We ran AM05 on Sc4Ni4Ga3Si (P2/m) (remark: doubtful: it includes the strain energy of another functional's geometry) and found that its ΔH_mix relative to ScNiGa (Imma) and ScNiSi (Imma) is 1.272 meV per atom.